Calculated properties

LaRh (P6₃/mmc, hexagonal) / r2SCAN / calculated band gap: 0.00 eV
filled skutterudite BaIr₄As₁₂ / r2SCAN / calculated band gap: 0.00 eV
KLiMnS2 (I-4m2) / HSE06 / calculated band gap: 3.49 eV
Y2Pd3Al (P63/mmc) / r2SCAN / calculated band gap: 0.00 eV
KLiAgPS₄ (I4̄, tetragonal) / HSE06 / calculated band gap: 2.98 eV
Pb3AtBr5 (C2/m) / r2SCAN+rVV10 / calculated band gap: 2.46 eV
Pt₃Bi₄ (C2/m, monoclinic) / r2SCAN / calculated band gap: 0.00 eV
RbSnS₄ (P2₁/c, monoclinic) / HSE06 / calculated band gap: 2.37 eV; vs expt.: RbSnS4 (β): band gap = 2.14 eV (orthorhombic)
K₂Sn(BO₃)₂ (R3̄m, rhombohedral) / HSE06 / calculated band gap: 4.31 eV
YFe₃(BO₃)₄ (P3₁21, trigonal) / r2SCAN+U / calculated band gap: 2.69 eV
C₁₁H₁₉N₃O₃ (P1, triclinic) / HSE06 / calculated band gap: 6.16 eV
Ba₃Sn₂O₇ (Cmmm, orthorhombic) / HSE06 / calculated band gap: 3.52 eV
Ba₄N₂BrCl (R3̄m, rhombohedral) / r2SCAN+rVV10 / calculated band gap: 1.19 eV
MnGeF6 (R-3) / HSE06 / calculated band gap: 5.21 eV
Cs₂PdSb₂ (Cmcm, orthorhombic) / GW (G₀W₀@r2SCAN) / calculated band gap: 1.49 eV
Rh₃Bi₂S₂ (I2₁3, cubic) / r2SCAN / calculated band gap: 0.00 eV
BaBe2Ge2O7 (Pmn21) / r2SCAN / calculated band gap: 4.94 eV
CaP2O6 (C2/c) / HSE06 / calculated band gap: 7.59 eV
BaCuScTeS₂ (Cmcm, orthorhombic) / r2SCAN+rVV10 / calculated band gap: 0.46 eV
CrSb₂Se₄ (C2/m, monoclinic) / HSE06 / calculated band gap: 0.17 eV
RbAg₃Cd₄F₁₂ (Im3̄, cubic) / HSE06 / calculated band gap: 3.04 eV
Al₂S₃ (C2/m, monoclinic) / r2SCAN / calculated band gap: 2.05 eV; vs expt.: Al2S3 (P61): band gap = 4.1 eV
RhSi₆₄ (P4̄3m, cubic) / HSE06 / calculated band gap: 0.00 eV
C26H18Cl2N2Pd (P-1) / HSE06 / calculated band gap: 2.50 eV